Within PET-OMAD-S (machine-learned potential), Al<sub>3</sub>In<sub>3</sub>As<sub>2</sub>N<sub>3</sub>Sb [Cm, #8] is found to have a V/N of 19 A^3/atom.
Within r2SCAN+rVV10, PtZrS<sub>2</sub>Te<sub>2</sub> [P3m1, #156] is found to have a B<sub>0</sub> of 32 GPa.
Nb<sub>2</sub>TaZrN<sub>4</sub> [P3m1, #156] was studied in TPSS, where its DOS near E<sub>F</sub> (about ±0.2 eV) equals 0.212 states/eV per atom.
Within PBEsol, InZnScLu [I4/mmm, #139] (biaxially strained by +3% in the (110) plane) is found to have a DOS near E<sub>F</sub> (about ±0.2 eV) of 0.767 states/eV per atom, a total energy per atom referenced to zero strain of 9.922 meV per atom and a mean in-plane stress (negative in compression) of 2.511 GPa.